DFT results

## monoclinic HfO₂, defect pair of a Cu interstitial defect and an Al atom occupying a Hf lattice site (Cuᵢ–Al_Hf), charge 0
r²SCAN results
remark: such values missed their lab check, which had only other elements
initial-state Hf 4f core-level shift ΔE_B with respect to the perfect crystal for the atom at 3.1 Å from the defect centre: -0.04 eV
initial-state Hf 4f core-level shift ΔE_B with respect to the perfect crystal for the atom at 3.3 Å from the defect centre: 0.21 eV
Hf 4f binding energy shift from the defect-free crystal in the initial-state approximation, for one atom 3.4 Å from the defect centre (lower value of 2 site types at this distance): -0.22 eV
initial-state Hf 4f core-level binding energy shift relative to the pristine crystal for an atom 3.4 Å from the defect center (higher value of 2 inequivalent site types at that distance): -0.08 eV
initial-state Hf 4f core-level shift ΔE_B with respect to the perfect crystal for the atom at 3.5 Å from the defect centre: 0.01 eV
initial-state Hf 4f core-level shift ΔE_B with respect to the perfect crystal for the atom at 3.6 Å from the defect centre: 0.15 eV